- CoNi2Si6 (P-3m1), +0.75% biaxial strain in the (0001) plane: PET-MAD-S 1.6 (machine-learned potential) mean atomic volume 13 Å³/atom
- CsCl-type TlBr (Pm-3m), on the lattice of TlI: PW91 hole conductivity effective mass (directional harmonic mean) 0.479 m_0; vs experimental value: unstrained TlBr (cubic, Pm-3m): hole mass 0.7 m_e (polaron)
- monoclinic ordered Ge₁.₅Sn₁.₅N₄ (Pm), +2% uniaxial deformation along [001], cell otherwise fixed: GGA-PBE mean nearest-neighbour (NN) spacing 1.924 angstrom, distance from nitrogen to the closest atom in its first coordination shell 1.868 angstrom, distance from N to its farthest first-shell neighbor 2.117 angstrom
- orthorhombic AlAsInP (Pmm2), +3% shear, axes [100] and [001]: PBEsol+D3(BJ) average electron effective mass 0.29 m_0
- tetragonal AsLa₂N (P4/mmm): BLYP mean atomic volume 26 Å³/atom
- monoclinic N₅Sc₃Y₂ (C2/m), +1.5% (001) biaxial strain, out-of-plane dimension fixed: MACE-MPA-0+D3(BJ) (machine-learned potential) strain energy per atom 8.333 meV per atom, mean in-plane normal stress in the tension-positive convention 6.850 GPa
- NbMo3 (P-1): SevenNet-0 (machine-learned potential) mean atomic volume 16 Å³/atom
- InGaS2 (P-6m2): PBE+D3(BJ) (remark: doubtful) average ε∞ 6.978, static refractive index n(0) averaged over directions 2.642